RbKAgP in Amm2, neutral vacancy on the Ag sublattice, 32-atom cell, μ_i = μ_i(pure element) by optPBE-vdW (remark: doubtful: it includes the strain energy of another functional's geometry) -> defect formation energy 1.43 eV
V2Mn3CoSi2(11-20) surface in R3m, 7.9 Å thick by DFT-PBEsol (remark: doubtful) -> net moment 0.27 μB/atom
Zr2Ti5N7 in I4/mmm by WC -> density of states within about 0.4 eV of the Fermi level 0.408 states/eV per atom
Ni2SiO4 spinel, Se replacing Ni, 1/8 substitution by RS-DDH -> theoretical widest gap near the Fermi level 2.659 eV, theoretical gap between filled and empty levels 2.659 eV, net spin moment of the cell 14 μB, largest spin moment on one atom 1.722 μB
Zr2Ir6B(111) surface in Fm-3m, 18.6 Å thick by DFT-HSE06 -> density of states within about 0.2 eV of the Fermi level 0.291 states/eV per atom
Sc2HfSiO7 in Cm, Se replacing O (site 3 of 5), x_Se = 14.3% by DFT-HSE06 -> lattice constant a 7.678 Å, lattice constant b 8.176 Å, lattice constant c 5.602 Å, mean distance from the doped site to its nearest neighbour 2.256 Å, change in volume per atom 12.07 %
Pb4Cd3TeS2Se4 in Cm by MS-B86bl -> hole mass (harmonic mean over directions) 0.263 m_e
CaMnRuSi2 in I-4m2 by DFT-PBEsol -> energy of formation -0.58 eV/atom
orthorhombic PtSi, Ga replacing Si, x_Ga = 25% by DFT-r2SCAN -> lattice constant a 5.606 Å, lattice constant b 3.592 Å, lattice constant c 6.055 Å, mean distance from the doped site to its 8 nearest neighbours 2.645 Å, change in volume per atom 0.951 %
La2YIn3SeS5 in Cm by SevenNet-l3i5 (machine-learned potential) -> energy of mixing from La2YIn3S6 and La2YIn3Se6 in the C2/m structure -3.721 meV/atom
ZnN4H8Cl2 in C2/m, S replacing Cl, 1/6 substitution by r2SCAN+D4 -> net spin moment of the cell 1 μB, largest spin moment on one atom 0.649 μB
HfZrTiNi4As4 in Pm by DFT-r2SCAN -> lattice constant a 6.295 Å, lattice constant b 3.756 Å, lattice constant c 7.165 Å
In3AsSb2 in P-4m2, Si replacing In (site 3 of 4), 1/12 substitution by SCAN+rVV10 (remark: doubtful: it includes the strain energy of another functional's geometry) -> substitution energy 1.25 eV
SrRu2SiP in I4mm, Mn replacing Ru, 1/10 substitution by vdW-DF2 (remark: doubtful: it includes the strain energy of another functional's geometry) -> substitution energy 0.72 eV
Mo8Ru in I4/mmm by DFT-r2SCAN -> density of states within about 0.2 eV of the Fermi level 0.876 states/eV per atom
BaS3 in Aea2 by DFT-HSE06 -> lattice constant a 7.093 Å, lattice constant b 8.561 Å, lattice constant c 7.615 Å
Co2CuAl3 in P4/mmm, (101) surface, 8.1 Å film by MS1 (remark: doubtful: the cells may be in different spin or electronic states, so their differences needn't come from the stated change) -> density of states within about 0.2 eV of the Fermi level 0.328 states/eV per atom
Zr7TaC4 in P3m1 by DFT-PBEsol -> energy of formation -0.63 eV/atom
SrSeO4 in I4_1/a by GW (G₀W₀@r2SCAN) -> theoretical band gap 7.03 eV
Pt2Ni3 in R-3m, Au replacing Pt, x_Au = 12.5% by DFT-r2SCAN -> density of states within about 0.4 eV of the Fermi level 0.916 states/eV per atom, spin polarisation near the Fermi level -61.67 %, net spin moment of the cell 11.42 μB, largest spin moment on one atom 0.927 μB
Fe2Ir9Ni in P4/mmm, Pd substituting for Ni, 1 in 4 by DFT-PBEsol (remark: doubtful: the cells may be in different spin or electronic states, so their differences needn't come from the stated change) -> net spin moment of the cell 5.08 μB
YCu4Al2 in I4/mmm by r2SCAN+SOC -> density of states within about 0.2 eV of the Fermi level 0.365 states/eV per atom
ordered In0.375Ga0.625As in R3m by DFT-HSE06 -> theoretical widest gap near the Fermi level 0.613 eV, theoretical gap between filled and empty levels 0.613 eV
NbNiSi(100) surface in P4/nmm, 5.3 Å thick by DFT-HSE06 (remark: doubtful: it includes the strain energy of another functional's geometry) -> surface energy 2.85 J/m2